DFT results

* Ba2PbSSe3Sn (Pm), +1% [001] uniaxial strain: PBEsol calculated bandgap 1.18 eV